Calculated properties

Q: What does rev-vdW-DF2 give for Sn4SiC3 (P-6m2, #187)?
A: The formation energy per atom is 1.4 eV per atom.

Q: What does r2SCAN+D3(BJ) give for C3H12TlN (R3m, #160) (at 3 GPa) (remark: doubtful)?
A: The hole effective mass mh* harmonically averaged over directions is 0.984 m0.